ZrScN (space group P-6m2), (11-20)-plane biaxial strain: +1.5%; r2SCAN (remark: without LO-TO splitting); highest phonon wavenumber at q = 0 (without LO–TO splitting) 529 cm⁻¹
ZnSr2Ba (space group I4/mmm); PBEsol; wavenumber of the lowest-lying optical phonon at the Brillouin zone centre (negative if imaginary) 49.86 cm⁻¹